According to r²SCAN-D4//ωB97X-D3(BJ), the gas-phase dissociation EtCp → C7H8 (SMILES CCC1=CC=C[C]1) + H (parent molecule: ethylcyclopentadienyl radical) (remark: not checked against measurements) has an energy required to break the bond at T = 0 K of 4.70 eV.

At the B2GP-PLYP-D3(BJ)//ωB97X-D3(BJ) level, the removal of one bromine atom from an isolated YBr3 molecule to leave YBr2 (remark: not checked against measurements) shows an energy required to break the bond at T = 0 K of 4.59 eV.

According to r²SCAN-D4//ωB97X-D3(BJ), the gas-phase dissociation AlH2(nBu) → AlH2 + nBu (remark: not checked against measurements) has an energy required to break the bond at T = 0 K of 3.04 eV.

According to B2GP-PLYP-D3(BJ)//ωB97X-D3(BJ), the removal of one chlorine atom from an isolated LaCl2Br molecule to leave LaClBr (remark: not checked against measurements) has an energy required to break the bond at T = 0 K of 5.23 eV.

According to B2GP-PLYP-D3(BJ)//ωB97X-D3(BJ), the removal of one hydrogen atom from an isolated BH2(NH3) molecule to leave BH(NH3) (remark: not checked against measurements; a ground state's spin is unsure) has an energy required to break the bond at T = 0 K of 4.18 eV.

According to PBE0-D3(BJ)//ωB97X-D3(BJ), the removal of one chlorine atom from an isolated ClNO2 molecule to leave NO2 (remark: not checked against measurements) has an energy required to break the bond at T = 0 K of 1.50 eV.

At the CCSD(T)//ωB97X-D3(BJ) level, the gas-phase dissociation TiCl(NH3) → TiCl + NH3 (remark: not checked against measurements; a ground state's spin is unsure) shows an energy required to break the bond at T = 0 K of 1.08 eV.

According to ωB97M-V//ωB97X-D3(BJ), the gas-phase dissociation Zr(OMe)3(SMe) → Zr(OMe)3 + SMe (remark: not checked against measurements) has an energy required to break the bond at T = 0 K of 3.63 eV.

At the PBE0-D3(BJ)//ωB97X-D3(BJ) level, the gas-phase dissociation Mo(NtBu)Cl2 → Mo(NtBu)Cl + Cl (remark: not checked against measurements) shows an energy required to break the bond at T = 0 K of 4.19 eV.

At the r²SCAN-D4//ωB97X-D3(BJ) level, the gas-phase dissociation Ta(NEtMe)3 → Ta(NEtMe)2 + NEtMe (remark: not checked against measurements) shows an energy required to break the bond at T = 0 K of 3.44 eV.

According to PBE0-D3(BJ)//ωB97X-D3(BJ), the gas-phase dissociation InMe2(tBu) → InMe(tBu) + CH3 (remark: not checked against measurements) has an energy required to break the bond at T = 0 K of 2.52 eV.

According to PBE0-D3(BJ)//ωB97X-D3(BJ), the gas-phase dissociation CF3OCF=CF2 → CF2CFO + CF3 (parent molecule: perfluoro(methyl vinyl ether)) (remark: not checked against measurements) has an energy required to break the bond at T = 0 K of 2.15 eV.

According to ωB97M-V//ωB97X-D3(BJ), the gas-phase dissociation Mo(cod)(CO)2 → Mo(cod)(CO) + CO (cod: 1,5-cyclooctadiene) (remark: not checked against measurements) has an energy required to break the bond at T = 0 K of 1.77 eV.

At the ωB97M-V//ωB97X-D3(BJ) level, the gas-phase dissociation Zr(vinyl)Cl3 → Zr(vinyl)Cl2 + Cl (remark: not checked against measurements) shows an energy required to break the bond at T = 0 K of 4.89 eV.

At the ωB97M-V//ωB97X-D3(BJ) level, cleavage of the Rh(CO)(NO)–CO bond in gas-phase Rh(CO)2(NO) (remark: not checked against measurements) shows an energy required to break the bond at T = 0 K of 1.06 eV.

At the r²SCAN-D4//ωB97X-D3(BJ) level, the removal of one oxygen atom from an isolated AsO(OH) molecule to leave As(OH) (remark: not checked against measurements) shows an energy required to break the bond at T = 0 K of 5.61 eV.

At the B2GP-PLYP-D3(BJ)//ωB97X-D3(BJ) level, the gas-phase dissociation ZnMe(CH2SiMe3) → ZnMe + CH2SiMe3 (remark: not checked against measurements) shows an energy required to break the bond at T = 0 K of 3.16 eV.

According to r²SCAN-D4//ωB97X-D3(BJ), the gas-phase dissociation Ru(CO)4(PMe3) → Ru(CO)4 + PMe3 (remark: not checked against measurements) has an energy required to break the bond at T = 0 K of 2.02 eV.

According to B2GP-PLYP-D3(BJ)//ωB97X-D3(BJ), the gas-phase dissociation GeS2 → GeS + S (remark: not checked against measurements) has an energy required to break the bond at T = 0 K of 2.68 eV.

According to ωB97M-V//ωB97X-D3(BJ), the gas-phase dissociation RuCp(allyl) → Ru(allyl) + Cp (remark: not checked against measurements) has an energy required to break the bond at T = 0 K of 4.34 eV.

At the r²SCAN-D4//ωB97X-D3(BJ) level, the gas-phase dissociation Rh(MeCp)2 → Rh(MeCp) + MeCp (remark: not checked against measurements) shows an energy required to break the bond at T = 0 K of 3.85 eV.

At the CCSD(T)//ωB97X-D3(BJ) level, the removal of one hydrogen atom from an isolated NH2Cl molecule to leave NHCl (remark: not checked against measurements) shows an energy required to break the bond at T = 0 K of 3.88 eV.

According to r²SCAN-D4//ωB97X-D3(BJ), the gas-phase dissociation SnMe(OH)2 → Sn(OH)2 + CH3 (remark: not checked against measurements) has an energy required to break the bond at T = 0 K of 0.74 eV.

At the ωB97M-V//ωB97X-D3(BJ) level, the removal of one oxygen atom from an isolated MoO2(NH2) molecule to leave MoO(NH2) (remark: not checked against measurements) shows an energy required to break the bond at T = 0 K of 6.43 eV.

At the CCSD(T)//ωB97X-D3(BJ) level, the gas-phase dissociation BH2(NEtMe) → BH2 + NEtMe (remark: not checked against measurements) shows an energy required to break the bond at T = 0 K of 5.64 eV.

At the PBE0-D3(BJ)//ωB97X-D3(BJ) level, the gas-phase dissociation In(iPr)2 → In(iPr) + iPr (remark: not checked against measurements) shows an energy required to break the bond at T = 0 K of 0.74 eV.

At the B2GP-PLYP-D3(BJ)//ωB97X-D3(BJ) level, the gas-phase dissociation MoCp2Me2 → MoCp2Me + CH3 (remark: not checked against measurements) shows an energy required to break the bond at T = 0 K of 2.01 eV.

According to CCSD(T)//ωB97X-D3(BJ), cleavage of the AlF2–NH2 bond in gas-phase AlF2(NH2) (remark: not checked against measurements) has an energy required to break the bond at T = 0 K of 4.62 eV.

According to CCSD(T)//ωB97X-D3(BJ), the gas-phase dissociation RhCp(CO) → RhCp + CO (remark: not checked against measurements; some of this molecule's thresholds have a large triples correction; a ground state's spin is unsure) has an energy required to break the bond at T = 0 K of 2.05 eV.

At the r²SCAN-D4//ωB97X-D3(BJ) level, the gas-phase dissociation cyclohexanone → C6H9O (SMILES O=C1[CH]CCCC1) + H (remark: not checked against measurements) shows an energy required to break the bond at T = 0 K of 3.58 eV.

According to PBE0-D3(BJ)//ωB97X-D3(BJ), the gas-phase dissociation SiCl3(OSiH3) → SiCl2(OSiH3) + Cl (remark: not checked against measurements) has an energy required to break the bond at T = 0 K of 4.70 eV.

According to ωB97M-V//ωB97X-D3(BJ), the gas-phase dissociation BH2(OiPr) → BH2 + OiPr (remark: not checked against measurements) has an energy required to break the bond at T = 0 K of 6.09 eV.